First-principles data

SnGe (P3m1), point defect P_Ge (site 2 of 3), 1 of 12 replaced by DFT (LDA) => DOS within ~0.4 eV of EF 0.176 states/eV per atom
Hf8Al3Ga (P422) by DFT (PBE) => DOS within ~0.4 eV of EF 0.978 states/eV per atom, mixing energy relative to Hf2Ga and Hf2Al in the I4/mcm structure -1.260 meV atom⁻¹
rock salt TiN, neutral point defect V_N, 32-atom host supercell by DFT (PBEsol) (remark: doubtful: the k-mesh, or the interpolation on it, may be too coarse) => DOS within ~0.4 eV of EF 0.408 states/eV per atom
V5B2Si (Fmmm), point defect Hf_V (3-fold site), 1 of 20 replaced by optB88-vdW => DOS within ~0.4 eV of EF 0.504 states/eV per atom
KPb2 (Fd-3m), neutral K vacancy, 24-atom cell by PBEsol+D3(BJ) => DOS within ~0.4 eV of EF 0.380 states/eV per atom
Ti2CN (R-3m) by DFT (r2SCAN) => DOS within ~0.4 eV of EF 0.302 states/eV per atom
Ti4GeSi7 (C2) by DFT (r2SCAN) => DOS within ~0.4 eV of EF 0.330 states/eV per atom
Zr2CN (R-3m) by DFT (r2SCAN) => DOS within ~0.4 eV of EF 0.241 states/eV per atom
Sn2Si3C4Ge (P3m1), neutral point defect Ge_C (next to 1 Si), 40-atom host supercell by DFT (PBE) => DOS within ~0.4 eV of EF 0.104 states/eV per atom
Hf2CN (P4/mmm) by revPBE => DOS within ~0.4 eV of EF 0.226 states/eV per atom
Mg10InAs (Amm2), point defect Cd_Mg (site 6 of 7), x_Cd = 10% by DFT (PBE) => DOS within ~0.4 eV of EF 0.398 states/eV per atom
TiMoS3Se (P3m1) by GFN1-xTB (tight binding) (remark: doubtful: it relaxed to a cell whose proportions differ from the given one's by over 8%) => DOS within ~0.4 eV of EF 0.437 states/eV per atom